First-principles data

At the PBEsol level, a random distribution of W on the Rh sublattice of cubic intermetallic RhAl (Pm-3m) (24% of Rh sites, equivalent to 11.8 per 100 total lattice sites) shows a typical dNN(W–W) of 2.56 angstrom, a typical separation of W from its nearest Rh neighbour of 3.00 angstrom, a typical separation of W from its nearest Al neighbour of 2.60 angstrom, a typical dNN(Rh–Rh) of 2.96 angstrom, a typical separation of Rh from its nearest Al neighbour of 2.53 angstrom and a typical dNN(Al–Al) of 2.90 angstrom.